DFT results

IrPt$_{2}$Y$_{3}$Zn$_{3}$ (P$\bar{6}$2m) by r²SCAN -> plasma energy 3.38 eV, Fermi velocity v$_{F}$ (rms) 3.97 ×10⁵ m/s, resistivity–mean free path product (ρλ) 18.4 ×10⁻¹⁶ Ω m², ħω_p,min 2.92 eV, largest principal value of ω$_{p}$ 4.15 eV, ρ$_{0λ}$ along the best axis 11.2 ×10⁻¹⁶ Ω m²
As$_{2}$CaPd$_{5}$Y (P4/mmm) by r²SCAN -> plasma energy 3.32 eV, Fermi velocity v$_{F}$ (rms) 6.03 ×10⁵ m/s, resistivity–mean free path product (ρλ) 28.1 ×10⁻¹⁶ Ω m², ħω_p,min 2.65 eV, largest principal value of ω$_{p}$ 3.60 eV, ρ$_{0λ}$ along the best axis 24.6 ×10⁻¹⁶ Ω m²